First-principles data

C1 Ge1 Pb1 in P$\bar{3}$m1, trigonal, (11$\bar{2}$0) surface, 5.8 Å film | r²SCAN (remark: doubtful) | N(E) within ~0.2 eV of E$_{F}$ 0.340 states/eV per atom
Al5 Ni4 Rh1 in P4/mmm, tetragonal, (110) surface, 6.1 Å film | HSE06 | N(E) within ~0.2 eV of E$_{F}$ 0.346 states/eV per atom